DFT results

At the r²SCAN ΔSCF level, a Zr atom (bonded to 7 O at 2.05 to 2.29 Å; 3.6 Å into the amorphous ZrO2 from the electrode's outer plane) in a stack of TiN(001)/amorphous ZrO2/TiN(001) with an excess of 5.2 O atoms nm⁻² (remark: atoms' shifts narrowly missed their lab check; one small model of the interface; the oxide's binding energies are probably too high) shows a Zr 3d binding-energy shift from gaseous ZrF4 (Fermi-level reference for the solid, vacuum-level reference for the gas) of -9.35 eV.
According to PBEsol ΔSCF on r²SCAN geometries, a Zr atom (bonded to 7 O at 2.06 to 2.40 Å; 4.8 Å into the amorphous ZrO2 from the electrode's outer plane) in a stack of amorphous ZrO2 between Pt(111) electrodes (remark: atoms' shifts narrowly missed their lab check; one small model of the interface; the oxide's binding energies are probably too high) has a Zr 3d binding-energy shift from gaseous ZrF4 (Fermi-level reference for the solid, vacuum-level reference for the gas) of -9.57 eV.